{"formula": "Al4NP2Sb", "sg": "P3m1", "case": "on the lattice of Ga4NP2Sb", "xc": "LDA", "mean density of states in a window of roughly ±0.2 eV centred on EF [states/eV per atom]": 0.105}